Calculated properties

Q: What does MACE-MPA-0 (machine-learned potential) give for VW4Si3 in I4/mcm?
A: The bulk modulus B_0 is 293 GPa.

Task: estimate the PET-OMat-S (machine-learned potential) result for the Hf_Nb defect in NbFe4Rh in F-43m (1 out of 4).
Answer: substitution energy E_sub -0.46 eV

Task: estimate the HSE12 result for the (110) surface of Ba5Bi2O2 in C2/m (10.3 Å slab).
Answer: EA 2.49 eV

Q: What does MS-B86bl give for the Ti_V defect in Ta2V3Co in R-3m (1 out of 12)?
A: The density of states within about 0.4 eV of the Fermi energy is 1.036 states/eV per atom.

Q: What does PET-OMat-S+D3(BJ) (machine-learned potential) give for a sheet of Ga4SeS3 in C2/m (2 layers)?
A: The cleaving energy is 0.30 J/m^2.

Q: What does DFT-LDA give for fluorite-type CoSi2?
A: The density of states within about 0.4 eV of the Fermi energy is 0.373 states/eV per atom.

Task: estimate the HSE result for the Bi_Pb defect (site 2 of 3) in PbCdS2 in Cm (8.33% Bi-doped).
Answer: calculated largest eigenvalue gap in the neighborhood of the Fermi level 1.694 eV and calculated highest occupied to lowest unoccupied eigenvalue gap 0.000 eV

Task: estimate the DFT-LDA result for the Ag_Ru defect in TaMn4Ru in F-43m (1 out of 4) (remark: doubtful: the average over energy may be far from the value at the Fermi level itself, and can even change the other way).
Answer: density of states within about 0.4 eV of the Fermi energy 1.290 states/eV per atom

Task: estimate the DFT-LDA result for a neutral Mg-on-In antisite (next to 1 Al, 4 In and 7 Mg) in Mg5In6Al in Immm (36-atom cell, from the pure elements) (remark: doubtful: it includes the strain energy of another functional's geometry).
Answer: E_f 0.04 eV

Q: What does LAK give for the Sr_La defect (site 1 of 2) in CaLa2Ir in R3m (1 out of 14) (remark: doubtful: it includes the strain energy of another functional's geometry)?
A: The substitution energy E_sub is 0.59 eV.

Q: What does GGA-PBEsol give for the (010) surface of Pt3Pd2Ga in C2/m (8.4 Å slab)?
A: The E_vac − E_F is 5.09 eV.

Q: What does HSE give for the (10-10) surface of Hf2CrB6 in P6/mmm (9.2 Å slab) (remark: doubtful: it includes the strain energy of another functional's geometry)?
A: The surface energy γ is 3.30 J/m^2.

Task: estimate the MACE-MPA-0 (machine-learned potential) result for HfAuN in I4/mmm.
Answer: G_VRH 50.97 GPa, E_VRH 136.7 GPa, C11 227.8 GPa, C12 185.4 GPa, C13 96.27 GPa and C33 155.5 GPa

Q: What does GGA-PBEsol give for the Au_Ti defect in NiAs-type TiS (1 out of 18)?
A: The density of states within about 0.4 eV of the Fermi energy is 0.602 states/eV per atom.

Q: What does r²SCAN give for the neutral Mo_S defect (next to 2 Mo and 1 Ti) in a sheet of TiMoReS6 (27-atom host supercell)?
A: The vertical distance between the top and bottom atoms is 3.441 Å, the average outward breathing displacement of the defect's nearest neighbours is 0.281 Å and the maximum host-atom displacement is 0.763 Å.

Task: estimate the rev-vdW-DF2 result for the (11-20) surface of Ga4BAs4Sb in R3m (7.9 Å slab).
Answer: ionization potential (IP) 4.93 eV

Q: What does mBJ give for InGa2Al3Sb6 in R3?
A: The hole effective mass m_h* harmonically averaged over directions is 0.175 mₑ.

Q: What does r²SCAN give for the (100) surface of RuWO5 in Pmma (7.7 Å slab)?
A: The average nearest-neighbour interatomic distance is 1.837 Å, the height difference between the highest and lowest nuclei in the film is 6.401 Å and the minimum interatomic distance is 1.724 Å.

Task: estimate the PET-MAD-S 1.6 (machine-learned potential) result for ordered In2Se0.75S0.25 in Cm.
Answer: ΔH_f -0.40 eV atom⁻¹

Task: estimate the r²SCAN result for Sb substituting for Se (site 2 of 2) in Pb8SSe6Te in Cmmm (1 in 12) (remark: doubtful).
Answer: net magnetic moment of the simulation cell (spin only) 0.334 Bohr magnetons and highest spin moment of any atom 0.107 Bohr magnetons

Task: estimate the HSE result for the neutral As_N defect in CaMn2NAs in Cmcm (30-atom host supercell).
Answer: calculated largest eigenvalue gap in the neighborhood of the Fermi level 1.366 eV, calculated highest occupied to lowest unoccupied eigenvalue gap 1.366 eV, net magnetic moment of the simulation cell (spin only) 0.000 Bohr magnetons and highest spin moment of any atom 3.837 Bohr magnetons

Q: What does MACE-MPA-0 (machine-learned potential) give for Mo6RhPb in Pm-3?
A: The energy of mixing ΔE_mix (reference states: Mo3Rh and Mo3Pb, both in space group Pm-3n) is 19.96 meV/atom.

Task: estimate the GGA-PBEsol result for the (11-20) surface of NaCu4S4 in P-3m1 (3.8 Å slab).
Answer: calculated electronic band gap 0.00 eV

Q: What does DFT-LDA give for the Ga_Al defect (site 2 of 3) in CoAl5 in P-3m1 (1 out of 20)?
A: The density of states within about 0.4 eV of the Fermi energy is 0.505 states/eV per atom, the spin polarisation of the electronic states near the Fermi level is -17.57 %, the net magnetic moment of the simulation cell (spin only) is 2.339 Bohr magnetons and the highest spin moment of any atom is 0.615 Bohr magnetons.